Simulation summary

MoF₆ (molybdenum hexafluoride) (space group P3̄1m) (at 0.5 gigapascals) was studied in HSE06+D3, where its change in volume equals -5.216 %.
Within r2SCAN meta-GGA, Cd₇S₅SeTe (space group R3m) (at 3 gigapascals) is found to have a change in volume of -3.611 %.